Calculations on yttrium scandium gallium nitride (YScGa₂N₄) [No. 123] with PET-OMAD-S (machine-learned potential) yield a wavenumber of the lowest-lying optical phonon at the Brillouin zone centre (negative if imaginary) of -185.7 cm-1.
Calculations on Cs₂InYBrCl₅ [No. 107] with PET-OMat-S (machine-learned potential) yield a wavenumber of the lowest-lying optical phonon at the Brillouin zone centre (negative if imaginary) of -31.69 cm-1.
With rev-vdW-DF2, we obtain for CdCl2-type CoCl₂ (-1.5% biaxial strain in the (0001) plane) a wavenumber of the lowest-lying optical phonon at the Brillouin zone centre (negative if imaginary) of 160.5 cm-1.
With GGA-PBEsol, we obtain for tin silicide (SnSi₃) [No. 160] (-1.5% uniaxial strain along [0001]) a wavenumber of the lowest-lying optical phonon at the Brillouin zone centre (negative if imaginary) of 67.99 cm-1.
With PET-MAD-S 1.6+D3(BJ) (machine-learned potential), we obtain for HfSi₂O₆ [No. 21] a wavenumber of the lowest-lying optical phonon at the Brillouin zone centre (negative if imaginary) of -95.80 cm-1.
Calculations on NbVN2 [P3m1] with GGA-PBE yield a wavenumber of the lowest-lying optical phonon at the Brillouin zone centre (negative if imaginary) of 119.0 cm-1.
Calculations on copper scandium tungsten oxide (CuScW₂O₈) [No. 3] with MACE-MPA-0 (machine-learned potential) yield a wavenumber of the lowest-lying optical phonon at the Brillouin zone centre (negative if imaginary) of 82.71 cm-1.
Calculations on cadmium calcium fluoride (CdCaF₄) [No. 65] with GGA-PBEsol (remark: doubtful) yield a wavenumber of the lowest-lying optical phonon at the Brillouin zone centre (negative if imaginary) of 30.38 cm-1.